{"compound": "interstitial C near the nitrided SiO2/4H-SiC(11-20) interface", "system": "2.3 Å into the 4H-SiC from interface 2, bonded to 1 C + 1 N + 1 Si at charge +2, bonded to 4 Si at charge -1", "method": "HSE06", "remark": "one site in one model; one charge is only metastable; the defect moves or rebonds away from this site; its depth differs with its charge; this method missed its lab check", "transition level above valence band of 4H-SiC (+2/+1) [eV]": -0.24, "transition level below conduction band of 4H-SiC (+2/+1) [eV]": 3.38, "transition level above valence band of amorphous SiO2 (+2/+1) [eV]": 2.36, "transition level below conduction band of amorphous SiO2 (+2/+1) [eV]": 5.12}